{"formula": "pristine Ir(111)", "case": "F atom (bonded to Ir of the surface) of reacted SF4 (split into F3S (on Ir) and F (on Ir)), surface concentration Γ = 0.98 nm⁻²", "xc": "PBEsol ΔSCF on r2SCAN+rVV10 geometries", "remark": "not checked against measurements; other products may be lower", "ΔEB(F 1s) + Φ(adsorbate-free surface), relative to the average over 4 F bonded to S in gaseous SF₄ [eV]": -6.35}
{"formula": "pristine Ta(110)", "case": "surface Ta atom (bonded to 10 Ta, and to Si of the adsorbate; level with the adsorbate-free surface's top heavy atom) beside the adsorbed product of the step SiHMe3 → SiMe3* + H*, surface concentration Γ = 0.81 nm⁻²", "xc": "PBEsol ΔSCF on r2SCAN+rVV10 geometries", "remark": "its lab check passed, but had no case like this; the product may have lower forms", "binding energy of the Ta 4f7/2 photoemission line (zero at the Fermi level, calibrated using one measured line) [eV]": 21.89, "EB(Ta 4f7/2) − EB(substrate Ta 4f7/2) [eV]": 0.32}